Calculated properties

Calculations on HfPt7 (I4/mmm) with r2SCAN yield a minimum Pt–Pt interatomic distance of 2.78 Å and a nearest-neighbour Hf–Pt distance of 2.80 Å.

Calculations on HfAu₄Zn₃ (P4/mmm) with r2SCAN yield a nearest-neighbour Au–Zn distance of 2.75 Å and a nearest-neighbour Hf–Au distance of 2.83 Å.

With r2SCAN+rVV10, we obtain for CsKGeSe₂S (C2/m) a nearest-neighbour Ge–Se distance of 2.29 Å, a nearest-neighbour Ge–S distance of 2.31 Å, a nearest-neighbour K–Se distance of 3.26 Å and a nearest-neighbour Cs–Se distance of 3.58 Å.

With r2SCAN, we obtain for KNO2 (P21/c) a nearest-neighbour N–O distance of 1.26 Å and a nearest-neighbour K–O distance of 2.75 Å.

Calculations on Ag₆SeF₅ (C2/m) with r2SCAN yield a nearest-neighbour Ag–F distance of 2.27 Å and a nearest-neighbour Ag–Se distance of 2.56 Å.

Calculations on PdAu₂Bi (Pmmn) with r2SCAN yield a minimum Au–Au interatomic distance of 2.82 Å, a nearest-neighbour Pd–Au distance of 2.83 Å and a nearest-neighbour Pd–Bi distance of 2.95 Å.

With r2SCAN, we obtain for BaRhPdSb₂ (P4/nmm) a nearest-neighbour Rh–Sb distance of 2.66 Å, a nearest-neighbour Pd–Sb distance of 2.74 Å and a nearest-neighbour Ba–Rh distance of 3.57 Å.

Calculations on Eu₃SbBr₃ (Pm3̄m) with r2SCAN+rVV10 yield a nearest-neighbour Eu–Br distance of 3.13 Å and a nearest-neighbour Eu–Sb distance of 3.13 Å.

Calculations on Ca3La (R-3m) with r2SCAN yield a minimum Ca–Ca interatomic distance of 3.85 Å and a minimum La–La interatomic distance of 3.85 Å.

With r2SCAN+U, we obtain for MnSbF₄ (I4₁/amd) a nearest-neighbour Mn–F distance of 2.06 Å and a nearest-neighbour Sb–F distance of 2.21 Å.

With r2SCAN, we obtain for Sc₄Rh₂PdGa (R3̄m) a nearest-neighbour Sc–Pd distance of 2.81 Å, a nearest-neighbour Sc–Rh distance of 2.81 Å and a nearest-neighbour Sc–Ga distance of 2.84 Å.

Calculations on BaPdIn (Pbcm) with r2SCAN yield a nearest-neighbour Pd–In distance of 2.81 Å and a nearest-neighbour Ba–Pd distance of 3.22 Å.